{"formula": "4H-silicon carbide", "case": "S substitutional on C neighboring a C monovacancy, hk configuration on C sites, total magnetic moment 1 μ_B for q = +3 and 0 μ_B for q = +2", "xc": "HSE06 + one-dimensional multiphonon theory", "remark": "the pair isn't bound at some charges; the repulsion is overstated; such values missed their lab check badly, and real capture can be far faster", "hole-capture cross section of the +2 charge state at room temperature, direct multiphonon process [cm²]": 2.7e-19, "hole-capture cross section of the +2 charge state at 150 K, direct multiphonon process [cm²]": 1.1e-20, "hole-capture cross section of the +2 charge state at 450 K, direct multiphonon process [cm²]": 1.1e-18, "hole capture coefficient C_p at room temperature by direct multiphonon capture, initial charge state +2 [cm³/s]": 2.4e-12, "activation energy of the hole capture cross section near 300 K for charge state +2 [eV]": 0.10}
{"formula": "orthorhombic Si2N2O (disilicon dinitride oxide)", "sg": "Cmc21", "case": "C substitutional on N, overall spin moment 1 μB when the defect charge is 0, 0 μB when it is -1", "xc": "r2SCAN + one-dimensional multiphonon theory with HSE06 coupling", "remark": "from an extrapolated curve; other routes probably dominate; such values missed their lab check badly, and real capture can be far faster", "hole-capture cross section of the -1 charge state at room temperature, direct multiphonon process [cm²]": 9.5e-16}
{"formula": "zincblende gallium arsenide", "sg": "F-43m", "case": "Zn substitutional on Ga neighboring a Ga monovacancy, overall spin moment 2 μB when the defect charge is 0, 1 μB when it is -1", "xc": "r2SCAN + one-dimensional multiphonon theory with HSE06 coupling", "remark": "the same atoms are lower as another defect; it has rearranged away from the named sites; the spin is unsure; one vibration describes it poorly; from an extrapolated curve; near or past the s-wave limit, so it only shows fast capture; such values missed their lab check badly, and real capture can be far faster", "hole-capture cross section of the -1 charge state at room temperature, direct multiphonon process [cm²]": 3.8e-14}
{"formula": "wurtzite aluminum nitride", "case": "O substitutional on N, overall spin moment 0 μB when the defect charge is +1, 1 μB when it is 0", "xc": "DD-r2SCAN + one-dimensional multiphonon theory with HSE06 coupling", "remark": "one charge is never the lowest (negative U); from an extrapolated curve; near or past the s-wave limit, so it only shows fast capture; such values missed their lab check badly, and real capture can be far faster", "direct MPE electron capture cross section at room temperature (initial charge +1) [cm²]": 5e-13}
{"formula": "cubic MgO (magnesium oxide)", "sg": "Fm-3m", "case": "native O interstitial, overall spin moment 1 μB when the defect charge is +1, 0 μB when it is 0", "xc": "DD-r2SCAN + one-dimensional multiphonon theory with HSE06 coupling", "remark": "from an extrapolated curve; other routes probably dominate; such values missed their lab check badly, and real capture can be far faster", "hole-capture cross section of the 0 charge state at room temperature, direct multiphonon process [cm²]": 5.5e-17}
{"formula": "m-hafnium oxide", "case": "Lu substitutional on Hf neighboring a Lu substitutional on Hf, overall spin moment 1 μB when the defect charge is +1, 0 μB when it is 0", "xc": "r2SCAN + one-dimensional multiphonon theory with HSE06 coupling", "remark": "one charge would lose its carrier to a band; the host also self-traps holes; from an extrapolated curve; such values missed their lab check badly, and real capture can be far faster", "hole-capture cross section of the 0 charge state at room temperature, direct multiphonon process [cm²]": 2e-17}
{"formula": "rutile titanium dioxide", "case": "Ni substitutional on Ti, overall spin moment 1 μB when the defect charge is +1, 0 μB when it is 0", "xc": "HISS + one-dimensional multiphonon theory with HSE06 coupling", "remark": "one charge is never the lowest (negative U); the spin is unsure; the same atoms are lower as another defect; a lower electronic state was found; depends on the cell's size; the host also self-traps holes; from an extrapolated curve; such values missed their lab check badly, and real capture can be far faster", "hole-capture cross section of the 0 charge state at room temperature, direct multiphonon process [cm²]": 1.5e-14}
{"formula": "beta-gallium oxide", "case": "Zr substitutional on Ga neighboring a Ga monovacancy, 4-fold O-coordinated Ga site (mean distance 1.84 Å) and 4-fold O-coordinated Ga site (mean distance 1.84 Å), total magnetic moment 1 μB for q = -1 and 0 μB for q = -2, metastable configuration for q = -1", "xc": "DD-r2SCAN + one-dimensional multiphonon theory with HSE06 coupling", "remark": "it has rearranged away from the named sites; one charge is never the lowest (negative U); the host also self-traps holes; from an extrapolated curve; such values missed their lab check badly, and real capture can be far faster", "hole-capture cross section of the -2 charge state at room temperature, direct multiphonon process [cm²]": 1.2e-15}
{"formula": "α-alumina", "case": "La substitutional on Al, overall spin moment 1 μB when the defect charge is +1, 0 μB when it is 0", "xc": "DD-r2SCAN + one-dimensional multiphonon theory with HSE06 coupling", "remark": "the carrier changes its orbital on the way; from an extrapolated curve; near or past the s-wave limit, so it only shows fast capture; such values missed their lab check badly, and real capture can be far faster", "hole-capture cross section of the 0 charge state at room temperature, direct multiphonon process [cm²]": 3.5e-14}
{"formula": "HfZrO4 (HZO)", "sg": "Pc", "case": "Si substitutional on Hf, overall spin moment 1 μB when the defect charge is -1, 0 μB when it is -2", "xc": "r2SCAN + one-dimensional multiphonon theory with HSE06 coupling", "remark": "a lower electronic state was found; such values missed their lab check badly, and real capture can be far faster", "direct MPE electron capture cross section at room temperature (initial charge -1) [cm²]": 6.9e-19}
{"formula": "cubic ZnTe (zinc telluride)", "sg": "F-43m", "case": "Zn monovacancy, overall spin moment 1 μB when the defect charge is -1, 0 μB when it is -2", "xc": "r2SCAN + one-dimensional multiphonon theory with HSE06 coupling", "remark": "depends on the cell's size; from an extrapolated curve; other routes probably dominate; such values missed their lab check badly, and real capture can be far faster", "hole-capture cross section of the -2 charge state at room temperature, direct multiphonon process [cm²]": 3.8e-17}
{"formula": "wurtzite gallium nitride", "sg": "P63mc", "case": "Be substitutional on Ga neighboring a Ca substitutional on Ga, overall spin moment 1 μB when the defect charge is +1, 0 μB when it is 0", "xc": "DD-r2SCAN + one-dimensional multiphonon theory with HSE06 coupling", "remark": "other routes probably dominate; such values missed their lab check badly, and real capture can be far faster", "direct MPE electron capture cross section at room temperature (initial charge +1) [cm²]": 2.8e-22}
{"formula": "wurtzite zinc oxide", "sg": "P63mc", "case": "Cu substitutional on Zn neighboring an interstitial H atom, overall spin moment 1 μB when the defect charge is +1, 0 μB when it is 0", "xc": "HSE06 + one-dimensional multiphonon theory", "remark": "such values missed their lab check badly, and real capture can be far faster", "direct MPE electron capture cross section at room temperature (initial charge +1) [cm²]": 9.5e-14, "direct MPE electron capture cross section at 150 K (initial charge +1) [cm²]": 2.2e-13, "direct MPE electron capture cross section at 450 K (initial charge +1) [cm²]": 5.5e-14, "direct multiphonon rate coefficient for electron capture at room temperature into the defect with initial charge q = +1 [cm³/s]": 2.2e-06, "local Arrhenius activation energy of the electron-capture cross-section σ_n at about 300 K, trap charge +1 before capture [eV]": -0.03}
{"formula": "bixbyite indium oxide", "sg": "Ia-3", "case": "N substitutional on O neighboring an In monovacancy, In site type: 6 × O at mean 2.19 Å, spin polarization 1 μB at q = +3 and 0 μB at q = +2", "xc": "DD-r2SCAN + one-dimensional multiphonon theory with HSE06 coupling", "remark": "it has rearranged away from the named sites; one charge is never the lowest (negative U); the same atoms are lower as another defect; other routes probably dominate; such values missed their lab check badly, and real capture can be far faster", "direct MPE electron capture cross section at room temperature (initial charge +3) [cm²]": 2.4e-19}